Simulation summary

crystal; space group; system; theory; remark; result
GeO₈Sn₂Ta; Pmm2; -; rSCAN; doubtful: the average over energy may be far from the value at the Fermi level itself, and can even change the other way; density of states within about 0.4 eV of the Fermi level 0.166 states/eV per atom
HfSi₈Ti₃; Amm2; [100]–[010] shear strain: +2.25%; optB88-vdW; -; density of states within about 0.4 eV of the Fermi level 0.286 states/eV per atom
Cu₅In₃O₄; Pm; under 4 GPa; DFT (PBE); -; density of states within about 0.4 eV of the Fermi level 0.165 states/eV per atom
Al₈Mn₄Zr; I4/mmm; under 4 GPa; vdW-DF-cx; -; density of states within about 0.4 eV of the Fermi level 0.636 states/eV per atom
orthorhombic Cu₂GeSe₃; -; -; DFT-LDA; -; density of states within about 0.4 eV of the Fermi level 0.192 states/eV per atom
Ba₂Cu₃LuO₆; P4/mmm; -; r2SCAN+D4; -; density of states within about 0.4 eV of the Fermi level 0.323 states/eV per atom
B₄CoFe₃; C222₁; -; r2SCAN+rVV10; -; "density of states within about 0.4 eV of the Fermi level 0.509 states/eV per atom; spin polarisation near the Fermi level -46.48 %; largest spin moment on one atom 1.764 μB"
AuNi₂; I4/mmm; spin-polarized, FM; LAK; -; "density of states within about 0.4 eV of the Fermi level 0.790 states/eV per atom; spin polarisation near the Fermi level -64.77 %; largest spin moment on one atom 0.751 μB"
Na9Pb4; Cmcm; -; DFT-LDA; -; density of states within about 0.4 eV of the Fermi level 0.291 states/eV per atom
NaNi₄Sb₁₂; Im3̄; -; DFT (PBEsol); -; density of states within about 0.4 eV of the Fermi level 0.522 states/eV per atom
Se₈SiTi₃; C2/m; -; DFT (PBEsol); -; density of states within about 0.4 eV of the Fermi level 0.361 states/eV per atom
TiTaNbC3; P-3m1; -; DFT-LDA; -; density of states within about 0.4 eV of the Fermi level 0.315 states/eV per atom
As₃Cr₂Hg₄I₃; Pm; spin-restricted; SCAN; -; density of states within about 0.4 eV of the Fermi level 0.826 states/eV per atom
Ag₇AuIn₄; P6̄m2; under 8 GPa; DFT (PBE); -; density of states within about 0.4 eV of the Fermi level 0.215 states/eV per atom
PtS₂; Pa3̄; -; GFN1-xTB (tight binding); -; "density of states within about 0.4 eV of the Fermi level 0.537 states/eV per atom; energy relative to the octahedral (1T) structure -174.5 meV/atom"
O₄TiV; I4₁md; -; DFT (r2SCAN); -; "density of states within about 0.4 eV of the Fermi level 0.251 states/eV per atom; spin polarisation near the Fermi level 99.70 %; largest spin moment on one atom 0.821 μB"
C₅Ge₂Pb₅; P3m1; under 1 GPa; DFT (PBEsol); -; density of states within about 0.4 eV of the Fermi level 0.321 states/eV per atom
GaTh; Pnma; ε_[001] = +0.75%, uniaxial; DFT (r2SCAN); -; "density of states within about 0.4 eV of the Fermi level 0.825 states/eV per atom; energy relative to the unstrained cell 0.474 meV/atom; uniaxial stress, positive in tension 0.878 GPa"
N₃Ti₂Zr; C2/m; -; TPSS; -; density of states within about 0.4 eV of the Fermi level 0.397 states/eV per atom
C₃TaV₂; P6̄m2; -; DFT (PBE); -; density of states within about 0.4 eV of the Fermi level 0.566 states/eV per atom
MoPtS₄; P3̄m1; -; r2SCAN+rVV10; -; density of states within about 0.4 eV of the Fermi level 0.324 states/eV per atom
Mo₂ReS₈W; Pmm2; ε_[001] = -1.5%, uniaxial; PBE+D3(BJ); -; "density of states within about 0.4 eV of the Fermi level 0.241 states/eV per atom; energy relative to the unstrained cell 2.394 meV/atom; uniaxial stress, positive in tension -2.935 GPa"
Co2NiAg2CuAl6; Pmm2; -; DFT-LDA; -; "density of states within about 0.4 eV of the Fermi level 0.399 states/eV per atom; spin polarisation near the Fermi level -1.46 %; largest spin moment on one atom 0.198 μB"
Bi₃Sr₅; P6₃/mcm; uniaxial strain ∥ [112̄0]: +1.5%, transverse dimensions constant; DFT (PBEsol); -; "density of states within about 0.4 eV of the Fermi level 0.333 states/eV per atom; energy relative to the unstrained cell 1.774 meV/atom; uniaxial stress, positive in tension 1.041 GPa"